Calculated properties

Cs2LiAlCl6 (Fm-3m) / LDA / electron band mass: 0.52 m0
Cs2Au6Se3S (Cm) / r2SCAN (remark: doubtful) / electron band mass: 0.37 m0
RbGaTe2 (I4/mcm) / SCAN / electron band mass: 0.33 m0
Rb2AuI (R-3m) / LDA (remark: doubtful) / electron band mass: 0.32 m0
InSbO3 (R3m) / r2SCAN+rVV10 / electron band mass: 0.49 m0
Sr4AsSe2I (P2/m) / r2SCAN / electron band mass: 0.39 m0
Mg2AgAlS4 (I-42m) / PBEsol / electron band mass: 0.23 m0
Ba7SrO8 (P-6m2) / AK13 / electron band mass: 0.64 m0